{"formula": "Cs3Sb7", "sg": "P21/m", "xc": "r²SCAN", "ρ [g/cm^3]": 4.12, "energy relative to the most stable decomposition products [meV atom⁻¹]": 28, "cohesive energy Ec [eV atom⁻¹]": 2.37}